Computed values

| formula | case | theory | remark | log10 of the equilibrium fractional coverage by the intact molecule at 250 °C, ignoring reactions |
|---|---|---|---|---|
| methylated amorphous SiO₂ with 2.8 × 10¹⁴ Si-CH₃/cm² and 1.4 × 10¹⁴ OH/cm² (SiOCH model) | H2 adsorbed on a full inhibitor layer of bis(dimethylamino)dimethylsilane (bound by SiMe2(NMe2)2 + H* → SiC4H12N* + C2H7N; 0.7 per nm²), 1.45 nm² surface unit cell, gas-phase pressure of 10 Pa | transition-state theory on HSE06-D3(BJ)//r2SCAN+rVV10 | r2SCAN+rVV10 missed its lab check on layers' densities and losses; one patch of a glass that a learned potential made; the slab may have a lower form | -7.4 |